Within RPBE//rev-vdW-DF2, BHOH adsorbed on W(110) (remark: the same calculation in rev-vdW-DF2 missed its lab check) is found to have a formation energy relative to BH3(g), H2O(g) and H2(g) of -2.62 eV. H interstitial at the (111) intrinsic stacking fault in Ge in Fd-3m, #227 (charge state +1) was studied in PBEsol on rescaled r2SCAN geometries (VASP) (remark: not checked against measurements), where its minimum segregation energy over the fault sites (E_seg < 0 when bound) equals -0.067 eV. The reaction O-H* + SiH(NMe2)3 → O-SiH(NMe2)2* + HNMe2 (SiH(NMe2)3 = tris(dimethylamino)silane) at a full inhibitor layer of (dimethylamino)trimethylsilane (bound by SiMe3(NMe2) + H* → SiC3H9* + C2H7N; 2.8 per nm²) on amorphous SiO2 with 4.1 OH/nm² (1.45 nm² supercell) was studied in ωB97M-V//r2SCAN+rVV10 (remark: not checked against measurements; a higher saddle may lie on the way; an unconfirmed saddle; one patch of a glass that a learned potential made; the slab has a lower form), where its transition-state energy relative to the separated reactants equals 1.25 eV, its surface reaction barrier starting from the adsorbed state equals 1.98 eV and its inhibitor-induced shift in transition-state energy (inhibited minus uninhibited surface, each at its best site) equals 1.93 eV. A Vac_Co center in hcp Co (lowest-energy structure on the migration pathway) was studied in PBEsol (remark: the same calculation in RPBE missed its lab check), where its relaxation volume equals -3.2 Å3. SiBr2Cl2(a) → SiBr2Cl(a) + Cl(a) on the Si-terminated (10-12) face of NbSi2 was studied in RPBE//rev-vdW-DF2 (remark: a lower path, on which other bonds change too, may exist), where its apparent activation energy relative to the gas-phase reactant equals 0.93 eV. A vacancy of Si next to interstitial H in zinc-blende SiGe in F-43m (an ordered alloy, charge -1, C3v symmetry, local vibrational mode: the 2nd highest of 2, a bend or wag of H across its bond to Ge, 2-fold degenerate) was studied in r2SCAN (remark: the ground state's spin is unsure; another spin is lower in r2SCAN), where its mode frequency (harmonic) equals 538 1/cm and its harmonic vibrational frequency (64-site supercell, single k-point) equals 531 1/cm. Within ωB97X-D3(BJ), gaseous SeHMe⁻ (doublet, in loosely held pieces, anion of: hydrido(methyl)selenium) (remark: the ion is at best metastable) is found to have a stockholder (Hirshfeld) charge on Se of -0.78 e and a Hirshfeld spin density on Se of 0.10. Within r2SCAN+rVV10, HfO2, polar orthorhombic Pca21 structure, O sublattice 3.12% vacant with no charge compensation (unstrained Hf32O62 supercell) (remark: not checked against measurements) is found to have a B_VRH of 220 GPa and a shear modulus G (VRH) of 118 GPa.